Computed values

compound  space group  system  theory  N(E) within ~0.2 eV of EF [states/eV per atom]
CaLaNiCu  Amm2  (110) surface, 8.5 Å film  LDA  0.755